Simulation summary

compound; space group; case; expt.; theory; remark; result
chromium ditelluride; -; 2D slab; -; DFT-PBEsol; not the ground state; net magnetic moment 0.79 μB/atom
Al2GaN3; P3m1; -; -; DFT-PBEsol; -; volume 10.8 Å³/atom
FeCoB2; I-4m2; +2% [100] uniaxial strain; -; DFT-PBEsol; -; net magnetic moment 0.38 μB/atom
GeBi2Se2Te2; -; sheet; -; SevenNet-0 (machine-learned potential); doubtful: it includes the strain energy of another functional's geometry; formation energy -0.26 eV/atom
rutile SnO2; P42/mnm; -; bulk modulus 212.31 GPa (rutile, 298 K, adiabatic, Hill average from single-crystal constants, ultrasonic pulse); DFT-PBE; -; bulk modulus 171 GPa
Ga2PAs; Pmn21; -1% biaxial strain in the (001) plane; -; DFT-PBEsol; -; lowest optical phonon at the zone centre (negative if imaginary) 69.94 cm⁻¹
titanium monoarsenide; P63/mmc; -; -; DFT-PBEsol; -; volume 17.0 Å³/atom
In2AlAs2Sb; P3m1; P = 4 GPa; -; DFT-PBE; -; volume 27.9 Å³/atom
Mo3ReS8; P-6m2; +2% isotropic strain within the (0001) plane; -; PBE+D3(BJ); -; "lattice constant a 3.209 Å; lattice constant c 23.77 Å; density 5.723 g/cm³; mean distance to the nearest neighbour 2.407 Å; shortest distance from S to its first shell of neighbours 2.389 Å; longest distance from S to its first shell of neighbours 2.413 Å"
CoNiSi4; R-3m; -; -; DFT-PBE; -; volume 13.0 Å³/atom
TiTaAl4; Imma; +2.4% isotropic strain within the (100) plane; -; DFT-PBEsol; -; volume 16.2 Å³/atom
ordered GeS1.25Te0.75; Pm; same cell size and shape as Hf4S5Te3; -; PBE+D3(BJ); -; "mean distance to the nearest neighbour 2.529 Å; mean distance from the Ge site to its first shell of neighbours 2.506 Å"
Mn2FeTe3; R32; -; -; PET-OMat-S (machine-learned potential); -; bulk modulus 32 GPa
In4GaAlAs6; P3m1; +0.8% isotropic strain within the (0001) plane; -; DFT (LDA); -; "lattice constant a 4.207 Å; lattice constant c 20.38 Å; density 5.346 g/cm³; mean distance to the nearest neighbour 2.531 Å; shortest distance from Al to its first shell of neighbours 2.438 Å; longest distance from Al to its first shell of neighbours 2.527 Å"
rutile palladium(IV) oxide; -; P = 2 GPa; PdO2 (rutile, P42/mnm) at ambient pressure: a = 4.483, c = 3.101 Å, density 7.44 g/cm³ (powder, pycnometric); DFT-PBE; -; "lattice constant a 4.569 Å; lattice constant c 3.199 Å; density 6.885 g/cm³; mean distance to the nearest neighbour 1.993 Å; shortest distance from O to its first shell of neighbours 1.993 Å; longest distance from O to its first shell of neighbours 2.022 Å"
Sb4GaVO10; Cm; -1.6% isotropic strain within the (001) plane; -; DFT-PBE; -; volume 15.0 Å³/atom
Fe3Co4Ni2Si3; P-3m1; -; -; WC; -; "spin polarisation near the Fermi level -50.70 %; largest spin moment on one atom 2.750 μB"
β-trisilicon tetranitride; P63/m; +3.6% isotropic strain within the (0001) plane; unstrained Si3N4 (P63/m): static permittivity 7.9 (ceramic, hot-pressed, at 10 GHz); DFT-PBEsol; -; static dielectric constant 8.5
HfV3O8; Pmmm; +3% isotropic strain within the (001) plane; -; MACE-MPA-0 (machine-learned potential); -; volume 11.5 Å³/atom
PbSi2C2Sn; P3m1; (0001) in-plane biaxial strain of +1.5%, no out-of-plane cell relaxation; -; rev-vdW-DF2; -; "mean distance to the nearest neighbour 2.135 Å; shortest distance from Pb to its first shell of neighbours 2.812 Å; longest distance from Pb to its first shell of neighbours 3.202 Å"
antifluorite dilithium selenide; -; -; -; rSCAN; -; lowest optical phonon at the zone centre (negative if imaginary) 279.5 cm⁻¹
α-quartz silicon(IV) oxide; -; +1% isotropic strain within the (0001) plane; -; PET-OMat-S+D3(BJ) (machine-learned potential); -; "energy relative to the unstrained cell 0.721 meV/atom; mean in-plane stress, positive in tension 0.909 GPa"
ordered Hf0.5Zr0.5N; P4/mmm; (100) in-plane biaxial strain of +3%, no out-of-plane cell relaxation; -; vdW-DF-C09; -; "density of states within about 0.2 eV of the Fermi level 0.314 states/eV per atom; mean Fermi velocity 10.02 10⁵ m/s"
SnSO5; Pnma; -; -; DFT-PBE; -; mean electron effective mass 0.31 m_e